the reaction Al(CH2CHCH2)I2* → Al(CH2CHCH2)I* + I* on Al/Ni-terminated NiAl(110) was studied in harmonic transition-state theory on r2SCAN+rVV10//rev-vdW-DF2 (remark: the same calculation in rev-vdW-DF2 missed its lab check on barriers; a bond is so stretched that an adsorbate may be little more than its pieces), where its log₁₀ of the forward rate constant k_f (s⁻¹) at 200 °C equals 9.8, its log₁₀ of the forward rate constant k_f (s⁻¹) at 300 °C equals 10.2 and its log₁₀ of the forward rate constant k_f (s⁻¹) at 400 °C equals 10.5.

scission of surface-bound Mo(CH2CHCHCH2)2 into surface-bound Mo(CH2CHCHCH2) and CH2CHCHCH2 on Mo(110) was studied in harmonic transition-state theory on rev-vdW-DF2 (remark: this method missed its lab check on barriers; the barrier may be too low, as DFT didn't follow the whole path; the barrier may be far too high, as the path may not begin at the reactant's lowest pose), where its log₁₀ of the forward rate constant k_f (s⁻¹) at 200 °C equals 1.0, its log₁₀ of the forward rate constant k_f (s⁻¹) at 300 °C equals 3.1, its log₁₀ of the forward rate constant k_f (s⁻¹) at 400 °C equals 4.6 and its log10 of the reverse rate coefficient in s⁻¹ per surface site at 300 °C, for unit coverages of the reacting species equals 2.1.

the reaction CH3CH2CHC* → CH3CHCHC* + H* on Ru(0001) was studied in harmonic transition-state theory on optB88-vdW//rev-vdW-DF2 (remark: the same calculation in rev-vdW-DF2 missed its lab check on barriers), where its log₁₀ of the forward rate constant k_f (s⁻¹) at 200 °C equals 5.8, its log₁₀ of the forward rate constant k_f (s⁻¹) at 300 °C equals 7.1, its log₁₀ of the forward rate constant k_f (s⁻¹) at 400 °C equals 8.0 and its log10 of the reverse rate coefficient in s⁻¹ per surface site at 300 °C, for unit coverages of the reacting species equals 5.6.

CC(O)CC(CF3)O_ads → CC(O)CC(CF2)O_ads + F_ads on aluminum-terminated theta-phase CuAl2(001) was studied in harmonic transition-state theory on r2SCAN+rVV10//rev-vdW-DF2 (remark: the same calculation in rev-vdW-DF2 missed its lab check on barriers; the surface itself rearranges), where its log₁₀ of the forward rate constant k_f (s⁻¹) at 200 °C equals 10.3, its log₁₀ of the forward rate constant k_f (s⁻¹) at 300 °C equals 10.7, its log₁₀ of the forward rate constant k_f (s⁻¹) at 400 °C equals 10.9 and its log10 of the reverse rate coefficient in s⁻¹ per surface site at 300 °C, for unit coverages of the reacting species equals -3.3.

Within harmonic transition-state theory on r2SCAN+rVV10//rev-vdW-DF2, HCN_ads → CN_ads + H_ads on aluminum-terminated Al3Ta(110) (remark: the same calculation in rev-vdW-DF2 missed its lab check on barriers) is found to have a log₁₀ of the forward rate constant k_f (s⁻¹) at 200 °C of 3.1, a log₁₀ of the forward rate constant k_f (s⁻¹) at 300 °C of 4.9, a log₁₀ of the forward rate constant k_f (s⁻¹) at 400 °C of 6.2, a log10 of the reverse rate coefficient in s⁻¹ per surface site at 300 °C, for unit coverages of the reacting species of 7.4 and a log10 of the reactive sticking coefficient at 300 °C of -0.5.

ring cleavage of surface-bound cyclo[C(CHC)CHCHCHCH] to give the open-chain species CHCHC(CHC)CHCH* on Ni(111) was studied in harmonic transition-state theory on RPBE//rev-vdW-DF2, where its log₁₀ of the forward rate constant k_f (s⁻¹) at 200 °C equals 1.8, its log₁₀ of the forward rate constant k_f (s⁻¹) at 300 °C equals 3.7, its log₁₀ of the forward rate constant k_f (s⁻¹) at 400 °C equals 5.1 and its log10(k_rev/s⁻¹) at 300 °C equals 11.0.

Within harmonic transition-state theory on rev-vdW-DF2, the elementary step Mo(NH)(OH)Cl* → Mo(NH)Cl* + OH* on the Mo/N termination of β-Mo2N(001) (remark: this method missed its lab check on barriers) is found to have a log₁₀ of the forward rate constant k_f (s⁻¹) at 200 °C of 6.3, a log₁₀ of the forward rate constant k_f (s⁻¹) at 300 °C of 7.5, a log₁₀ of the forward rate constant k_f (s⁻¹) at 400 °C of 8.3 and a log10 of the reverse rate coefficient in s⁻¹ per surface site at 300 °C, for unit coverages of the reacting species of 9.3.

Within harmonic transition-state theory on rev-vdW-DF2, MoOBr4_ads → MoBr4_ads + O_ads on silicon-terminated Mo3Si(110) (remark: this method missed its lab check on barriers) is found to have a log₁₀ of the forward rate constant k_f (s⁻¹) at 200 °C of 7.7, a log₁₀ of the forward rate constant k_f (s⁻¹) at 300 °C of 8.6, a log₁₀ of the forward rate constant k_f (s⁻¹) at 400 °C of 9.2, a log10 of the reverse rate coefficient in s⁻¹ per surface site at 300 °C, for unit coverages of the reacting species of 6.3 and a log10 of the reactive sticking coefficient at 300 °C of 0.0.

Within harmonic transition-state theory on r2SCAN+rVV10//rev-vdW-DF2, the reaction IrO(MeCp)* → IrO* + (MeCp)* on Ir(111) (remark: the same calculation in rev-vdW-DF2 missed its lab check on barriers; the path may rise further; only an estimate, as no saddle converged) is found to have a log₁₀ of the forward rate constant k_f (s⁻¹) at 200 °C of 2.6, a log₁₀ of the forward rate constant k_f (s⁻¹) at 300 °C of 4.7, a log₁₀ of the forward rate constant k_f (s⁻¹) at 400 °C of 6.1 and a log10 of the reverse rate coefficient in s⁻¹ per surface site at 300 °C, for unit coverages of the reacting species of -1.1.

Within harmonic transition-state theory on optB88-vdW//rev-vdW-DF2, the reaction SiBr2Cl* → SiBr2* + Cl* on Si-terminated ZrSi2(021) (axes c < a < b) (remark: the same calculation in rev-vdW-DF2 missed its lab check on barriers; the saddle has no imaginary mode on a rigid slab; the surface itself rearranges) is found to have a log₁₀ of the forward rate constant k_f (s⁻¹) at 200 °C of 6.5, a log₁₀ of the forward rate constant k_f (s⁻¹) at 300 °C of 7.6, a log₁₀ of the forward rate constant k_f (s⁻¹) at 400 °C of 8.3 and a log10 of the reverse rate coefficient in s⁻¹ per surface site at 300 °C, for unit coverages of the reacting species of 2.1.

CH2N_ads → CH2_ads + N_ads on silicon-terminated Mo5Si3(110) was studied in harmonic transition-state theory on RPBE//rev-vdW-DF2, where its log₁₀ of the forward rate constant k_f (s⁻¹) at 200 °C equals -1.3, its log₁₀ of the forward rate constant k_f (s⁻¹) at 300 °C equals 1.2, its log₁₀ of the forward rate constant k_f (s⁻¹) at 400 °C equals 3.0 and its log10 of the reverse rate coefficient in s⁻¹ per surface site at 300 °C, for unit coverages of the reacting species equals -2.0.

Within harmonic transition-state theory on rev-vdW-DF2, conversion of the ring species cyclo[CH2CH2CH2CHCH]* to cyclo[CH2CH2CHCHCH]* with release of H* onto W(110) (remark: this method missed its lab check on barriers) is found to have a log₁₀ of the forward rate constant k_f (s⁻¹) at 200 °C of 10.4, a log₁₀ of the forward rate constant k_f (s⁻¹) at 300 °C of 10.9, a log₁₀ of the forward rate constant k_f (s⁻¹) at 400 °C of 11.2, a log10 of the reverse rate coefficient in s⁻¹ per surface site at 300 °C, for unit coverages of the reacting species of 7.1 and a log10 of the reactive sticking coefficient at 300 °C of 0.0.

Si2H6* → 2 SiH3* on the Si-terminated (112) surface of tetragonal MoSi2 was studied in harmonic transition-state theory on rev-vdW-DF2 (remark: this method missed its lab check on barriers; DFT didn't follow the whole path), where its log₁₀ of the forward rate constant k_f (s⁻¹) at 200 °C equals 6.0, its log₁₀ of the forward rate constant k_f (s⁻¹) at 300 °C equals 7.0, its log₁₀ of the forward rate constant k_f (s⁻¹) at 400 °C equals 7.7, its log10 of the reverse rate coefficient in s⁻¹ per surface site at 300 °C, for unit coverages of the reacting species equals -4.2 and its log10 of the reactive sticking coefficient at 300 °C equals -5.0.

Within harmonic transition-state theory on r2SCAN+rVV10//rev-vdW-DF2, the reaction CNC(CH3)(O)NC* → CH3C(O)NC* + CN* on Rh(111) (remark: the same calculation in rev-vdW-DF2 missed its lab check on barriers; the slab's lower magnetic state isn't used) is found to have a log₁₀ of the forward rate constant k_f (s⁻¹) at 200 °C of 12.8, a log₁₀ of the forward rate constant k_f (s⁻¹) at 300 °C of 12.8, a log₁₀ of the forward rate constant k_f (s⁻¹) at 400 °C of 12.9 and a log10 of the reverse rate coefficient in s⁻¹ per surface site at 300 °C, for unit coverages of the reacting species of 2.7.

Al(CH2CHCH2)(N(CH3)2)(a) → Al(CH2CHCH2)(a) + N(CH3)2(a) on mixed Al/Ir-terminated IrAl (110) was studied in harmonic transition-state theory on RPBE//rev-vdW-DF2, where its log₁₀ of the forward rate constant k_f (s⁻¹) at 200 °C equals 3.6, its log₁₀ of the forward rate constant k_f (s⁻¹) at 300 °C equals 5.3, its log₁₀ of the forward rate constant k_f (s⁻¹) at 400 °C equals 6.5 and its log10 of the reverse rate coefficient in s⁻¹ per surface site at 300 °C, for unit coverages of the reacting species equals 13.1.

Within harmonic transition-state theory on RPBE//rev-vdW-DF2, the reaction CHNH2* → CHNH* + H* on Si-terminated C49-TiSi2(021) (axes a < c < b) (remark: the surface itself rearranges) is found to have a log₁₀ of the forward rate constant k_f (s⁻¹) at 200 °C of 3.7, a log₁₀ of the forward rate constant k_f (s⁻¹) at 300 °C of 5.3, a log₁₀ of the forward rate constant k_f (s⁻¹) at 400 °C of 6.4 and a log10 of the reverse rate coefficient in s⁻¹ per surface site at 300 °C, for unit coverages of the reacting species of 1.5.

Within harmonic transition-state theory on rev-vdW-DF2, the reaction Sc(acac)* → Sc* + acac* on Al/Sc-terminated Al3Sc(111) (acac: acetylacetonate) (remark: this method missed its lab check on barriers; an earlier saddle may be higher) is found to have a log₁₀ of the forward rate constant k_f (s⁻¹) at 200 °C of -6.4, a log₁₀ of the forward rate constant k_f (s⁻¹) at 300 °C of -3.1, a log₁₀ of the forward rate constant k_f (s⁻¹) at 400 °C of -0.8 and a log10 of the reverse rate coefficient in s⁻¹ per surface site at 300 °C, for unit coverages of the reacting species of 8.7.

Within harmonic transition-state theory on r2SCAN+rVV10//rev-vdW-DF2, the reaction Ta(NH2)F4* → Ta(NH)F4* + H* on N-terminated ε-TaN(10-11) (remark: the same calculation in rev-vdW-DF2 missed its lab check on barriers) is found to have a log₁₀ of the forward rate constant k_f (s⁻¹) at 200 °C of -0.8, a log₁₀ of the forward rate constant k_f (s⁻¹) at 300 °C of 1.5, a log₁₀ of the forward rate constant k_f (s⁻¹) at 400 °C of 3.2 and a log10 of the reverse rate coefficient in s⁻¹ per surface site at 300 °C, for unit coverages of the reacting species of -7.9.

the reaction TiF4* + H* → TiF3* + HF* on Al-terminated Al3Ti(110) was studied in harmonic transition-state theory on optB88-vdW//rev-vdW-DF2 (remark: the same calculation in rev-vdW-DF2 missed its lab check on barriers; the saddle is only one stage's, and another may be higher; DFT didn't follow the whole path), where its log10 of the forward reaction rate per site in s⁻¹ at unit coverages and 200 °C equals -11.4, its log10 of the forward reaction rate per site in s⁻¹ at unit coverages and 300 °C equals -6.7, its log10 of the forward reaction rate per site in s⁻¹ at unit coverages and 400 °C equals -3.5 and its log10 of the reverse rate coefficient in s⁻¹ per surface site at 300 °C, for unit coverages of the reacting species equals 11.2.

Within harmonic transition-state theory on RPBE//rev-vdW-DF2, Al–I scission in adsorbed [MeC(NMe)2]AlI yielding surface-bound [MeC(NMe)2]Al and I fragments on Al/Rh-terminated RhAl(110) (Me-amd: N,N'-dimethylacetamidinate) (remark: a pose with a barely broken bond is lower) is found to have a log₁₀ of the forward rate constant k_f (s⁻¹) at 200 °C of 12.2, a log₁₀ of the forward rate constant k_f (s⁻¹) at 300 °C of 12.3 and a log₁₀ of the forward rate constant k_f (s⁻¹) at 400 °C of 12.3.

the SiH3SiH2* ⟶ SiH3* + SiH2* dissociation on the mixed Ru/Si-terminated (110) facet of RuSi (CsCl type) was studied in harmonic transition-state theory on rev-vdW-DF2 (remark: this method missed its lab check on barriers; a bond is so stretched that an adsorbate may be little more than its pieces), where its log₁₀ of the forward rate constant k_f (s⁻¹) at 200 °C equals 4.3, its log₁₀ of the forward rate constant k_f (s⁻¹) at 300 °C equals 5.9 and its log₁₀ of the forward rate constant k_f (s⁻¹) at 400 °C equals 7.1.

COOH_ads → CO2_ads + H_ads on silicon-terminated NbSi2(10-12) was studied in harmonic transition-state theory on rev-vdW-DF2 (remark: this method missed its lab check on barriers), where its log₁₀ of the forward rate constant k_f (s⁻¹) at 200 °C equals 6.6, its log₁₀ of the forward rate constant k_f (s⁻¹) at 300 °C equals 7.7 and its log₁₀ of the forward rate constant k_f (s⁻¹) at 400 °C equals 8.5.

Within harmonic transition-state theory on optB88-vdW//rev-vdW-DF2, the surface reaction CH3NCHCH_ads → CH3NCHC_ads + H_ads on CoSi(100), Co/Si termination (remark: the same calculation in rev-vdW-DF2 missed its lab check on barriers; the barrier may be too low, as DFT didn't follow the whole path) is found to have a log₁₀ of the forward rate constant k_f (s⁻¹) at 200 °C of 7.1, a log₁₀ of the forward rate constant k_f (s⁻¹) at 300 °C of 8.2, a log₁₀ of the forward rate constant k_f (s⁻¹) at 400 °C of 9.0 and a log10 of the reverse rate coefficient in s⁻¹ per surface site at 300 °C, for unit coverages of the reacting species of 7.1.

Within harmonic transition-state theory on RPBE//rev-vdW-DF2, the reaction Ti(CH3CH(CH3)O)4(NH3)* → Ti(CH3CH(CH3)O)4(NH2)* + H* on N/Ti-terminated TiN(100) (remark: the barrier may be too low, as DFT didn't follow the whole path) is found to have a log₁₀ of the forward rate constant k_f (s⁻¹) at 200 °C of -10.8, a log₁₀ of the forward rate constant k_f (s⁻¹) at 300 °C of -6.5, a log₁₀ of the forward rate constant k_f (s⁻¹) at 400 °C of -3.6 and a log10 of the reverse rate coefficient in s⁻¹ per surface site at 300 °C, for unit coverages of the reacting species of -11.1.

SiHF3* ⟶ SiHF2* + F* at the Si-terminated (011) facet of RhSi (MnP structure type, lattice constants b < a < c) was studied in harmonic transition-state theory on r2SCAN+rVV10//rev-vdW-DF2 (remark: the same calculation in rev-vdW-DF2 missed its lab check on barriers; only an estimate, as no saddle converged), where its log₁₀ of the forward rate constant k_f (s⁻¹) at 200 °C equals 13.0, its log₁₀ of the forward rate constant k_f (s⁻¹) at 300 °C equals 12.8, its log₁₀ of the forward rate constant k_f (s⁻¹) at 400 °C equals 12.5, its log10 of the reverse rate coefficient in s⁻¹ per surface site at 300 °C, for unit coverages of the reacting species equals 3.3 and its log10 of the reactive sticking coefficient at 300 °C equals -0.3.

Within harmonic transition-state theory on optB88-vdW//rev-vdW-DF2, the reaction SiI3N(C(CH3)(NCH(CH3)2))(CH(CH3)2)* → SiI2N(C(CH3)(NCH(CH3)2))(CH(CH3)2)* + I* on Si-terminated NiSi2(111) (remark: the same calculation in rev-vdW-DF2 missed its lab check on barriers; a lower, chelated state may have been missed; the barrier may be too low, as DFT didn't follow the whole path) is found to have a log₁₀ of the forward rate constant k_f (s⁻¹) at 200 °C of 10.4, a log₁₀ of the forward rate constant k_f (s⁻¹) at 300 °C of 10.9 and a log₁₀ of the forward rate constant k_f (s⁻¹) at 400 °C of 11.2.

dissociation of adsorbed SiHN(CH3)2 into SiN(CH3)2* and H* on Si-terminated t-WSi2(112) (tetragonal) was studied in harmonic transition-state theory on optB88-vdW//rev-vdW-DF2 (remark: the same calculation in rev-vdW-DF2 missed its lab check on barriers; the surface itself rearranges; the barrier may be too low, as DFT didn't follow the whole path), where its log₁₀ of the forward rate constant k_f (s⁻¹) at 200 °C equals 5.4, its log₁₀ of the forward rate constant k_f (s⁻¹) at 300 °C equals 6.9 and its log₁₀ of the forward rate constant k_f (s⁻¹) at 400 °C equals 8.0.

Within harmonic transition-state theory on optB88-vdW//rev-vdW-DF2, SiHF3_ads → SiF3_ads + H_ads on silicon-terminated CoSi2(111) (remark: the same calculation in rev-vdW-DF2 missed its lab check on barriers; DFT didn't follow the whole path) is found to have a log₁₀ of the forward rate constant k_f (s⁻¹) at 200 °C of 5.8, a log₁₀ of the forward rate constant k_f (s⁻¹) at 300 °C of 6.9, a log₁₀ of the forward rate constant k_f (s⁻¹) at 400 °C of 7.6, a log10 of the reverse rate coefficient in s⁻¹ per surface site at 300 °C, for unit coverages of the reacting species of 0.4 and a log10 of the reactive sticking coefficient at 300 °C of -6.2.

the reaction Si(CH3)(OC(CF3)(CHC(CF3)(O)))* → hfac* + SiCH3* on Cu(111) (hfac: hexafluoroacetylacetonate) was studied in harmonic transition-state theory on RPBE//rev-vdW-DF2, where its log₁₀ of the forward rate constant k_f (s⁻¹) at 200 °C equals 13.0, its log₁₀ of the forward rate constant k_f (s⁻¹) at 300 °C equals 13.1, its log₁₀ of the forward rate constant k_f (s⁻¹) at 400 °C equals 13.1 and its log10 of the reverse rate coefficient in s⁻¹ per surface site at 300 °C, for unit coverages of the reacting species equals 9.8.

SiH3Cl_ads → SiH2Cl_ads + H_ads on silicon-terminated TaSi2(10-12) was studied in harmonic transition-state theory on r2SCAN+rVV10//rev-vdW-DF2 (remark: the same calculation in rev-vdW-DF2 missed its lab check on barriers; it probably has a faster way to split), where its log₁₀ of the forward rate constant k_f (s⁻¹) at 200 °C equals 13.0, its log₁₀ of the forward rate constant k_f (s⁻¹) at 300 °C equals 13.0, its log₁₀ of the forward rate constant k_f (s⁻¹) at 400 °C equals 13.1, its log10 of the reverse rate coefficient in s⁻¹ per surface site at 300 °C, for unit coverages of the reacting species equals 8.6 and its log10 of the reactive sticking coefficient at 300 °C equals 0.0.

the surface reaction CH3NHCH2CH2_ads → CH3NHCH2CH_ads + H_ads on NiSi(111), Ni/Si termination was studied in harmonic transition-state theory on RPBE//rev-vdW-DF2, where its log₁₀ of the forward rate constant k_f (s⁻¹) at 200 °C equals -3.7, its log₁₀ of the forward rate constant k_f (s⁻¹) at 300 °C equals -0.7, its log₁₀ of the forward rate constant k_f (s⁻¹) at 400 °C equals 1.3 and its log10 of the reverse rate coefficient in s⁻¹ per surface site at 300 °C, for unit coverages of the reacting species equals -2.7.

scission of CH3C(CH2)NCHC* into CH2C(CH2)NCHC* and H* on the (100) face of the δ phase of Ni2Si terminated by Ni (axes b < a < c) was studied in harmonic transition-state theory on r2SCAN+rVV10//rev-vdW-DF2 (remark: the same calculation in rev-vdW-DF2 missed its lab check on barriers; the surface itself rearranges), where its log₁₀ of the forward rate constant k_f (s⁻¹) at 200 °C equals 4.8, its log₁₀ of the forward rate constant k_f (s⁻¹) at 300 °C equals 6.2, its log₁₀ of the forward rate constant k_f (s⁻¹) at 400 °C equals 7.2 and its log10 of the reverse rate coefficient in s⁻¹ per surface site at 300 °C, for unit coverages of the reacting species equals 7.6.